formula & symmetry & system & method & elastic constant C44 [GPa] & expt. \\
\hline
lead molybdate & I4_1/a & at 16 GPa & r2SCAN meta-GGA & 30.85 & PbMoO4 (wulfenite, I41/a) at ambient pressure: C44 = 26.7 GPa (298 K) \\